DFT results

Crystal; System; Functional; Remark; Reverse activation barrier from the separately adsorbed products [eV]; Energy of the transition state relative to the gas-phase reactant [eV]
reaction Mo(C6H6)(CO)3* → Mo(cyclo[CCHCHCHCHCH])(CO)3* + H* on Mo(110) precovered with 11.4 O per nm²; lateral cell area: 1.75 nm²; rev-vdW-DF2; "this method missed its lab check on clean surfaces' barriers; the layer has a lower arrangement that the search missed; the layer rearranges into a higher form than its reference, and a lower one may exist"; 1.09; -0.11